Simulation summary

Q: What does bond-order (force field) give for CdZnTe2 (space group P-4m2)?
A: The energy per atom referenced to the R3m structure is -11.37 meV atom⁻¹.

Task: estimate the RPA@r2SCAN result for AlTe (space group Fm-3m, no. 225).
Answer: energy per atom referenced to the R3m structure 249.6 meV atom⁻¹

Q: What does GFN1-xTB (tight binding) give for zinc-blende GeC (space group F-43m)?
A: The energy per atom referenced to the R3m structure is -2.78 meV atom⁻¹.